First-principles data

We ran DFT-PBE on In at a substitutional site ($\mathrm{In_{Cd}}$) in hcp Cd (P6$_3$/mmc, hexagonal) (1-in-36 replacement) and found that its density of states within about 0.4 eV of the Fermi energy is 0.290 states/eV per atom.

We ran SCAN on Zn substituting for Ga (4-fold site) in Ga3Te4 (Fd-3m) (16.7% Zn) and found that its density of states within about 0.4 eV of the Fermi energy is 0.226 states/eV per atom.

We ran RPBE on tetragonal FeLaSi (P4/nmm, tetragonal) and found that its density of states within about 0.4 eV of the Fermi energy is 0.827 states/eV per atom.

When rhombohedral Hf$_8$C$_5$ (R$\bar{3}$m, rhombohedral) is calculated with DFT-PBEsol, the density of states within about 0.4 eV of the Fermi energy is 0.395 states/eV per atom.

When neutral interstitial Pb ($\mathrm{Pb_{i}}$) in hexagonal PbAl$_5$Ba$_5$ (P$\bar{6}$m2, hexagonal) (33-site supercell) is calculated with MS2, the density of states within about 0.4 eV of the Fermi energy is 0.417 states/eV per atom.

When cubic Cu$_5$Lu is calculated with PW91, the density of states within about 0.4 eV of the Fermi energy is 0.488 states/eV per atom.

When orthorhombic TiWSe$_4$ (Pmma, orthorhombic) is calculated with GFN1-xTB (tight binding) (remark: doubtful: it relaxed to a cell whose proportions differ from the given one's by over 8%), the density of states within about 0.4 eV of the Fermi energy is 0.832 states/eV per atom and the frequency of the highest optical mode at Γ in the computed cell is 292.8 cm⁻¹.

We ran rev-vdW-DF2 on a neutral S vacancy ($\mathrm{V_{S}}$) (next to 3 Ta) in hexagonal WTaS$_4$ (P$\bar{6}$m2, hexagonal) (24-site supercell) and found that its density of states within about 0.4 eV of the Fermi energy is 0.243 states/eV per atom.

When neutral antisite Al on the Ga sublattice ($\mathrm{Al_{Ga}}$) in trigonal AlGaNAs (P3m1, trigonal) (36-site supercell) is calculated with DFT-PBE, the density of states within about 0.4 eV of the Fermi energy is 0.105 states/eV per atom.

We ran DFT (r2SCAN) on NbW3S8 (Cm) and found that its density of states within about 0.4 eV of the Fermi energy is 0.286 states/eV per atom.

When P substituting for Ge (site 2 of 3) in SnSi5C3Ge3 (Cm) (16.7% P) is calculated with DFT-PBE, the density of states within about 0.4 eV of the Fermi energy is 0.183 states/eV per atom.

We ran DFT-PBE on orthorhombic ordered Zr$_{0.5}$Ti$_{0.5}$Si$_2$ (F222, orthorhombic) and found that its density of states within about 0.4 eV of the Fermi energy is 0.362 states/eV per atom.

When a neutral C vacancy ($\mathrm{V_{C}}$) (site 1 of 8) in trigonal NbTa$_3$Si$_4$C$_8$ (P3m1, trigonal) (48-site supercell) is calculated with DFT-PBE, the density of states within about 0.4 eV of the Fermi energy is 0.280 states/eV per atom.

We ran DFT-PBE on Zn substituting for Pt in C15 CaPt2 (Fd-3m) (1 in 16) and found that its density of states within about 0.4 eV of the Fermi energy is 0.567 states/eV per atom.

We ran DFT (r2SCAN) on Si incorporated on the C sublattice ($\mathrm{Si_{C}}$) in trigonal TaCr$_3$CN$_3$ (P3m1, trigonal) (1-in-4 replacement) and found that its density of states within about 0.4 eV of the Fermi energy is 0.485 states/eV per atom.

When a neutral Pb vacancy ($\mathrm{V_{Pb}}$) in rhombohedral PbSiGe$_2$ (R3m, rhombohedral) (28-site supercell) is calculated with DFT (LDA), the density of states within about 0.4 eV of the Fermi energy is 0.272 states/eV per atom.